crystal & case & functional & remark & result \\
\hline
gaseous Mo(CO)3(PMe3) & name: tricarbonyl(trimethylphosphine)molybdenum & ωB97M-V//ωB97X-D3(BJ) & - & spin multiplicity of the ground state 1 \\
gaseous Pt(cyclo[C(CH2)CHCHCHCH])(CH3)3 & - & ωB97M-V//ωB97X-D3(BJ) & - & ground-state spin multiplicity 2 \\
gaseous Zr(NH2)2(NMe2)⁻ & anion of: diamido(dimethylamido)zirconium & ωB97M-V//ωB97X-D3(BJ) & - & spin multiplicity of the ground state 1 \\
gaseous FeBr(CO)2⁻ & anion of: bromodicarbonyliron & ωB97M-V//ωB97X-D3(BJ) & spin-contaminated & spin multiplicity of the ground state 3 \\
gaseous CdF & - & ωB97M-V//PBE0-D3(BJ) & - & ground-state spin multiplicity 2 \\
gaseous V(OMe)2⁻ & anion of: dimethoxovanadium & ωB97M-V//ωB97X-D3(BJ) & - & spin multiplicity of the ground state 3 \\
gaseous RhCp(NH3)⁺ & cation of: ammine(cyclopentadienyl)rhodium & ωB97M-V//ωB97X-D3(BJ) & - & spin multiplicity of the ground state 2 \\
gaseous ZrOBr⁻ & anion of: bromooxozirconium & ωB97M-V//ωB97X-D3(BJ) & spin-contaminated & spin multiplicity of the ground state 1 \\
gaseous BOF2⁺ & cation of: difluorooxoboron & ωB97M-V//ωB97X-D3(BJ) & - & spin multiplicity of the ground state 3 \\
gaseous Mo(NtBu)2Br⁻ & anion of: bromobis(tert-butylimido)molybdenum & ωB97M-V//ωB97X-D3(BJ) & - & spin multiplicity of the ground state 1 \\
gaseous CoH2 & name: cobalt dihydride & ωB97M-V//ωB97X-D3(BJ) & - & spin multiplicity of the ground state 4 \\
gaseous RuO3F⁻ & anion of: fluorotrioxoruthenium & ωB97M-V//ωB97X-D3(BJ) & - & spin multiplicity of the ground state 3 \\
gaseous Nb(NtBu)F⁻ & anion of: (tert-butylimido)fluoroniobium & ωB97M-V//ωB97X-D3(BJ) & a ground state's spin is unsure & spin multiplicity of the ground state 4 \\
gaseous TeF5⁺ & cation of: tellurium pentafluoride & ωB97M-V//ωB97X-D3(BJ) & - & spin multiplicity of the ground state 1 \\
gaseous Ti(NH2) & name: amidotitanium & ωB97M-V//ωB97X-D3(BJ) & - & spin multiplicity of the ground state 4 \\
gaseous ZrCp2⁺ & cation of: bis(cyclopentadienyl)zirconium & ωB97M-V//ωB97X-D3(BJ) & - & spin multiplicity of the ground state 2 \\
gaseous [CuH]2 & - & ωB97M-V//PBE0-D3(BJ) & - & ground-state spin multiplicity 1 \\
gaseous FeH(CO)4⁺ & cation of: tetracarbonylhydridoiron & ωB97M-V//ωB97X-D3(BJ) & - & spin multiplicity of the ground state 1 \\
gaseous AlMe & - & ωB97M-V//PBE0-D3(BJ) & - & ground-state spin multiplicity 1 \\
gaseous MoCl5(NH3) & - & ωB97M-V//PBE0-D3(BJ) & - & ground-state spin multiplicity 2 \\
gaseous Mo(NMe2)2⁻ & anion of: bis(dimethylamido)molybdenum & ωB97M-V//ωB97X-D3(BJ) & - & spin multiplicity of the ground state 4 \\
gaseous Ni(SiH2Cl)(tmeda)Cl & tmeda: tetramethylethylenediamine & ωB97M-V//ωB97X-D3(BJ) & - & ground-state spin multiplicity 1 \\
gaseous W(O)Me2⁻ & anion of: dimethyloxotungsten & ωB97M-V//ωB97X-D3(BJ) & - & spin multiplicity of the ground state 2 \\
gaseous SiHCl2 & - & ωB97M-V//ωB97X-D3(BJ) & - & ground-state spin multiplicity 2 \\